Within PBEsol, SrPbMo2O8 (space group I-4) is found to have an energy of formation of -2.26 eV per atom.
the Y-Zn-Al compound YZn3Al2 (space group Cmmm) was studied in r2SCAN, where its energy of formation equals -0.31 eV per atom.
MgCdSn2O6 (magnesium cadmium tin oxide) (space group R3) was studied in vdW-DF-C09 (remark: doubtful: it includes the strain energy of another functional's geometry), where its energy of formation equals -1.90 eV per atom.
the Ti-Co-Cu-Al compound TiCoCuAl (space group F-43m) was studied in HSE06, where its energy of formation equals -0.26 eV per atom.